{"compound": "ThOF", "space_group": "P4/nmm", "method": "DFT (r2SCAN)", "volume [Å³/atom]": 15.7}